Simulation summary

| Formula | Space group | Method | Bulk modulus [GPa] |
|---|---|---|---|
| trigonal Li2CaMgP2O8 | P-3, No. 147 | GGA-PBE | 92 |